formula; symmetry; method; result
GaSbZr2; P2_1/m, monoclinic; DFT-r2SCAN; "Bader volume averaged over Zr sites 16.7 Å³; Bader volume averaged over Ga sites 21.5 Å³; Bader volume averaged over Sb sites 28.8 Å³"
AgF4In; P2_1/c, monoclinic; DFT-r2SCAN; "Bader volume averaged over Ag sites 20.1 Å³; Bader volume averaged over In sites 11.2 Å³; Bader volume averaged over F sites 14.1 Å³"
CsAcVS4; P21/m; r2SCAN+rVV10; "Bader volume averaged over Cs sites 38.6 Å³; Bader volume averaged over Ac sites 24.6 Å³; Bader volume averaged over V sites 10.1 Å³; Bader volume averaged over S sites 33.5 Å³"
Al4SnY; F-43m, cubic; DFT-r2SCAN; "Bader volume averaged over Y sites 16.4 Å³; Bader volume averaged over Al sites 19.2 Å³; Bader volume averaged over Sn sites 25.9 Å³"
Ba2In3Pt4; Cmce, orthorhombic; DFT-r2SCAN; "Bader volume averaged over Ba sites 23.9 Å³; Bader volume averaged over Pt sites 25.3 Å³; Bader volume averaged over In sites 19.0 Å³"
AlCu4S4; I-42m, tetragonal; DFT-r2SCAN; "Bader volume averaged over Cu sites 13.3 Å³; Bader volume averaged over Al sites 4.7 Å³; Bader volume averaged over S sites 23.7 Å³"
B3CrTi; Cmcm, orthorhombic; DFT-r2SCAN; "Bader volume averaged over Ti sites 8.0 Å³; Bader volume averaged over Cr sites 9.3 Å³; Bader volume averaged over B sites 8.5 Å³"
AgAl7; R-3m; DFT-r2SCAN; "Bader volume averaged over Ag sites 18.8 Å³; Bader volume averaged over Al sites 15.7 Å³"
Au6MgZn5; Cmmm, orthorhombic; DFT-r2SCAN; "Bader volume averaged over Mg sites 5.4 Å³; Bader volume averaged over Au sites 21.2 Å³; Bader volume averaged over Zn sites 11.6 Å³"
CrFe; P4/nmm; DFT-r2SCAN; "Bader volume averaged over Cr sites 11.9 Å³; Bader volume averaged over Fe sites 12.7 Å³"
CNbSe2Ta; P3m1, trigonal; r2SCAN+rVV10; "Bader volume averaged over Ta sites 11.9 Å³; Bader volume averaged over Nb sites 12.0 Å³; Bader volume averaged over C sites 12.1 Å³; Bader volume averaged over Se sites 25.3 Å³"
AlIn3Pt12; P4/mmm, tetragonal; DFT-r2SCAN; "Bader volume averaged over Pt sites 17.5 Å³; Bader volume averaged over In sites 12.7 Å³; Bader volume averaged over Al sites 5.1 Å³"